First-principles data

| Crystal | Case | Method | Remark | Effective coordination number of Zr | Largest displacement of Zr from its ideal site [Å] | Mean bond length of Ti [Å] | Shortest bond of Ti [Å] | Effective coordination number of Ti | Largest displacement of Ti from its ideal site [Å] |
|---|---|---|---|---|---|---|---|---|---|
| (111)-oriented CaTiO$_{3}$/CaZrO$_{3}$ perovskite superlattice | 1 and 1 cation planes in turn, stress-free, space group P21/c | r2SCAN+rVV10 | not checked against measurements | 6 | 0.00 | 1.966 | 1.962 | 6 | 0.00 |